Computed values

Within HSE06, the calcium indium uranium chloride CaInUCl6 (space group P-31c) is found to have a max. abs. magnetic moment per U atom (within atomic spheres) of 2.72 Bohr magnetons. the nickel platinum oxide Ni3PtO6 (space group P21/c) was studied in HSE06, where its max. abs. magnetic moment per Ni atom (within atomic spheres) equals 1.48 Bohr magnetons and its max. abs. magnetic moment per Pt atom (within atomic spheres) equals 0.10 Bohr magnetons. Y2V2O7 (space group Fd-3m) was studied in HSE06, where its max. abs. magnetic moment per V atom (within atomic spheres) equals 0.83 Bohr magnetons. iron(II) titanate (space group P1) was studied in HSE06, where its max. abs. magnetic moment per Fe atom (within atomic spheres) equals 3.43 Bohr magnetons. In experiments on FeTiO3 (R-3), the ordered moment is 4 μB (for Fe, approximate, neutron diffraction). Within HSE06, the rubidium platinum oxide Rb4PtO4 (space group I4/m) is found to have a max. abs. magnetic moment per Pt atom (within atomic spheres) of 0.71 Bohr magnetons and a max. abs. magnetic moment per O atom (within atomic spheres) of 0.32 Bohr magnetons. Sr2AlTiS5 (space group Cmc21) was studied in HSE06, where its max. abs. magnetic moment per Ti atom (within atomic spheres) equals 0.80 Bohr magnetons. the cesium rubidium uranium chloride Cs2RbUCl6 (space group Pmmn) was studied in HSE06, where its max. abs. magnetic moment per U atom (within atomic spheres) equals 2.71 Bohr magnetons. Within HSE06, Rb3CeNb2O8 (space group P-3m1) is found to have a max. abs. magnetic moment per Ce atom (within atomic spheres) of 0.94 Bohr magnetons. the lanthanum copper iron oxide La2CuFeO6 (space group C2/m) was studied in HSE06, where its max. abs. magnetic moment per Fe atom (within atomic spheres) equals 3.86 Bohr magnetons and its max. abs. magnetic moment per Cu atom (within atomic spheres) equals 1.00 Bohr magnetons. C16H6Cu2N16 (space group P21/c) was studied in HSE06, where its max. abs. magnetic moment per Cu atom (within atomic spheres) equals 0.75 Bohr magnetons. the protactinium vanadium oxide PaV3O6 (space group R3) was studied in HSE06, where its max. abs. magnetic moment per V atom (within atomic spheres) equals 2.06 Bohr magnetons. RhTi4S8 (space group C2/m) was studied in HSE06, where its max. abs. magnetic moment per Rh atom (within atomic spheres) equals 0.51 Bohr magnetons. Within HSE06, the lithium magnesium rhenium oxide Li4MgReO6 (space group C2) is found to have a max. abs. magnetic moment per Re atom (within atomic spheres) of 0.43 Bohr magnetons. the barium manganese titanium oxide Ba3MnTi2O9 (space group P63mc) was studied in HSE06, where its max. abs. magnetic moment per Mn atom (within atomic spheres) equals 2.64 Bohr magnetons. Within HSE06, chromium arsenate (space group I41md) is found to have a max. abs. magnetic moment per Cr atom (within atomic spheres) of 2.39 Bohr magnetons. Within HSE06, CaFeTaO5 (space group C2/c) is found to have a max. abs. magnetic moment per Fe atom (within atomic spheres) of 3.79 Bohr magnetons and a max. abs. magnetic moment per O atom (within atomic spheres) of 0.15 Bohr magnetons.